formula; case; functional; remark; mixing energy relative to isostructural SnGeSe2 and SnGeTe2 sheets [meV/atom]
SnGeTeSe; ultrathin sheet; PET-MAD-S 1.6 (machine-learned potential); doubtful: it relaxed to a cell whose proportions differ from the given one's by over 8%; 11.86